β-Si3N4(0001) functionalized with 6.0 NH2 and 6.0 NH per square nanometer, reaction N-Ti(NH2)2(NMe2)* + NH3 → N-Ti(NH2)3* + HNMe2 (co-reactant's ligand exchange; following N-H* + Ti(NMe2)4 → N-Ti(NMe2)3* + HNMe2 and then N-Ti(NMe2)3* + NH3 → N-Ti(NH2)(NMe2)2* + HNMe2 and then N-Ti(NH2)(NMe2)2* + NH3 → N-Ti(NH2)2(NMe2)* + HNMe2; the grafted Ti is bonded to one NH of the surface), 1.50 nm² cell by transition-state theory on HSE06-D3(BJ)//r2SCAN+rVV10 with a CCSD(T) cluster correction (remark: r2SCAN+rVV10 missed its lab check on barriers) -> log10(r/s⁻¹) per free site from the gas at 1 Torr and 100 °C -4.6, log10(r/s⁻¹) per free site from the gas at 1 Torr and 200 °C -3.2, log10(r/s⁻¹) per free site from the gas at 1 Torr and 300 °C -2.2, log10(r/s⁻¹) per free site from the gas at 1 Torr and 400 °C -1.5, decadic logarithm of the unimolecular rate constant (s⁻¹) for reaction of the adsorbed complex at 100 °C 0.1, decadic logarithm of the unimolecular rate constant (s⁻¹) for reaction of the adsorbed complex at 200 °C 2.8
Si(100)-2×1 with the dangling bond of every dimer atom saturated by one Cl, etch step (*Si)2(*SiCl)SiCl + CF3(g) → (*Si)(*SiCl)SiCl(CF3) + *Si• (CF3• breaking the Si-Si back bond), 1.18 nm² cell by transition-state theory on HSE06-D3(BJ)//r2SCAN+rVV10 (remark: this method missed its lab check on barriers; a higher saddle may lie on the way; a lower path may exist; semilocal DFT tends to lower or remove radicals' barriers) -> log10(r/s⁻¹) for barrier crossing per vacant site from the gas at 1 Torr and 25 °C -16.7, log10(r/s⁻¹) for barrier crossing per vacant site from the gas at 1 Torr and 250 °C -9.1, log10(r/s⁻¹) for barrier crossing per vacant site from the gas at 1 Torr and 600 °C -4.9, decadic logarithm of the barrier-crossing rate constant in s⁻¹ from the adsorbed state at 25 °C -7.4
Ge(100) (2×1) dimer surface, one SH and one H per dimer, SH on the same-side atom of successive dimers, reaction S-H* + Si2Cl6 → S-Si(SiCl3)Cl2* + HCl (first ligand exchange; SiCl3 = trichlorosilyl), 1.28 nm² cell by transition-state theory on ωB97M-V//r2SCAN+rVV10 (remark: r2SCAN+rVV10 missed its lab check on barriers) -> log10(rate/s⁻¹) per free site from the gas at 1 Torr, 100 °C -6.4, log10(rate/s⁻¹) per free site from the gas at 1 Torr, 200 °C -5.2, log10(rate/s⁻¹) per free site from the gas at 1 Torr, 300 °C -4.3, log10(rate/s⁻¹) per free site from the gas at 1 Torr, 400 °C -3.7, log k (base 10, s⁻¹) referenced to the adsorbed state, T = 100 °C 0.2, log k (base 10, s⁻¹) referenced to the adsorbed state, T = 200 °C 2.6
α-cristobalite SiO2(101) with 4.9 single silanols per nm², reaction O-WF5* + H2 → O-WHF4* + HF (co-reactant's ligand exchange; following O-H* + WF6 → O-WF5* + HF; the grafted W is bonded to one O of the surface), 1.63 nm² cell by transition-state theory on rev-vdW-DF2//r2SCAN+rVV10 (remark: r2SCAN+rVV10 missed its lab check on barriers) -> log10(rate/s⁻¹) per free site from the gas at 1 Torr, 100 °C -19.6, log10(rate/s⁻¹) per free site from the gas at 1 Torr, 200 °C -14.8, log10(rate/s⁻¹) per free site from the gas at 1 Torr, 300 °C -11.6, log10(rate/s⁻¹) per free site from the gas at 1 Torr, 400 °C -9.4
clean GaN(000-1)-2×2 with Ga adatoms, reaction NH2N(CH3)2(g) → NH2* + N(CH3)2* (dissociative adsorption; NH2 goes to the N rest atom and N(CH3)2 to the Ga adatom) at an adatom and the nearest rest atom (bare Ga and bare N), 1.05 nm² cell by transition-state theory on HSE06-D3(BJ)//r2SCAN+rVV10 (remark: r2SCAN+rVV10 missed its lab check on barriers) -> log10(rate/s⁻¹) per free site from the gas at 1 Torr, 700 °C 2.1, log10(rate/s⁻¹) per free site from the gas at 1 Torr, 900 °C 2.0, log10(rate/s⁻¹) per free site from the gas at 1 Torr, 1100 °C 1.9, log k (base 10, s⁻¹) referenced to the adsorbed state, T = 700 °C 3.7, log k (base 10, s⁻¹) referenced to the adsorbed state, T = 900 °C 5.2, log k (base 10, s⁻¹) referenced to the adsorbed state, T = 1100 °C 6.3